Calculated properties

With DFT (r2SCAN), we obtain for ZrO2 (Pca2₁) (film orientation (101), biaxial strain +1%, switching mode uniform, path with polar and spacer layers exchanged) (remark: the same calculation in r2SCAN+rVV10 missed its lab check; another path to the same state is lower; real films switch at far lower fields) a homogeneous-switching coercive field from the path's steepest slope, forward of 12.9 MV/cm and a backward-switching intrinsic Ec, from the steepest gradient of the energy–polarization path of 12.9 MV/cm.
With DFT (PBEsol), we obtain for calcium-doped wurtzite ZnO (25% of cation sites) (uniform switching path through layered-hexagonal, (0001) film, ε_biax = 0%, one quasirandom Zn36Ca12O48 cell) (remark: the same calculation in r2SCAN+rVV10 missed its lab check; real films switch at far lower fields) a homogeneous-switching coercive field from the path's steepest slope, forward of 19.8 MV/cm and a backward-switching intrinsic Ec, from the steepest gradient of the energy–polarization path of 19.3 MV/cm.
With DFT (PBEsol), we obtain for polar Pca2₁ Hf0.5Zr0.5O2 with anion-site N at 3.12% and charge-compensating O vacancies at 1.56% of the O sites (0% biaxially strained (001) film, disorder represented by a single Hf16Zr16O61N2 SQS, concerted polarization flip along the tetragonal pathway) (remark: the same calculation in r2SCAN+rVV10 missed its lab check; the tetragonal structure is distorted; real films switch at far lower fields) a homogeneous-switching coercive field from the path's steepest slope, forward of 13.5 MV/cm and a backward-switching intrinsic Ec, from the steepest gradient of the energy–polarization path of 10.4 MV/cm.
Calculations on indium-doped wurtzite GaN (16.7% of cation sites) (uniform switching path through layered-hexagonal, (0001) film, ε_biax = 0%, one quasirandom Ga40In8N48 cell) with r2SCAN+rVV10 (remark: this method missed its lab check; real films switch at far lower fields) yield a homogeneous-switching coercive field from the path's steepest slope, forward of 44.2 MV/cm and a backward-switching intrinsic Ec, from the steepest gradient of the energy–polarization path of 44.2 MV/cm.